At the HSE06 level, orthorhombic Mn5Pt (space group Cmmm, No. 65) (+1.12% shear strain between [001] and [100]) shows a computed bandgap of 0.00 eV.